DFT results

According to DFT (r2SCAN), Sn3Pt12Mn (space group No. 123) has a V_zz at the Mn nucleus of -0.16 ×10²¹ V/m².
At the DFT (r2SCAN) level, Mg3Au (space group P-3c1) shows a lowest-energy plasmon of 9.98 eV.
According to r2SCAN+rVV10 with HSE06 band edges, a Mg antisite on the Ba site in BiMgBaF (space group No. 129) (under the most favorable growth conditions for the defect) has a midgap formation energy of 1.33 eV.
According to HSE06 with a spin-orbit shift, a bilayer with BiBrTe on top of arsenene has a calculated energy gap of arsenene of 2.117 eV and a calculated energy gap of BiBrTe of 1.226 eV.
According to r2SCAN+rVV10, single-layer GaSe/Re(0001) has a change in vacuum level upon adsorption of the 2D material of -1.104 eV.
At the DFT (r2SCAN) level, CuBi2O4 (space group No. 108) shows a u_rms of Bi along c at 298 K of 0.090 Å, a √⟨u_⊥c²⟩ of Bi at 298 K of 0.088 Å, a u_rms of Cu along c at 298 K of 0.095 Å, a √⟨u_⊥c²⟩ of Cu at 298 K of 0.078 Å, a u_rms of O along c at 298 K of 0.112 Å and a √⟨u_⊥c²⟩ of O at 298 K of 0.099 Å.
According to r2SCAN+rVV10, La3TiBi5 (space group P63/mcm) has a C* (CIELAB color) of 4.
According to r2SCAN+rVV10, Ga2Zn2SrBa2 (space group No. 166) has a V_zz at the Ga nucleus of 5.64 ×10²¹ V/m², an asymmetry parameter of the electric field gradient at Ga of 0.00, an absolute value of the nuclear quadrupole coupling constant of gallium of 23.3 MHz and a highest nuclear quadrupole resonance frequency of gallium of 11.7 MHz.
According to r2SCAN+rVV10, Sr3N (space group No. 193) has a net spin moment of 0.00 μB per atom.
At the r2SCAN with spin–orbit coupling level, Cu2Pd7Mn2 (space group No. 44) shows a magnetocrystalline anisotropy coefficient of 0.21 MJ/m³ and a magnetocrystalline energy of 0.11 meV per magnetic atom.
At the DFT (r2SCAN) level, HgMgO2 (space group No. 166) shows an absolute value of the nuclear quadrupole coupling constant of mercury of 737 MHz and a highest nuclear quadrupole resonance frequency of mercury of 368 MHz.
At the r2SCAN+rVV10 and r2SCAN level, BeCd3Te4 (space group No. 215) shows a h⁺ polaron eff. mass of 0.89 mₑ.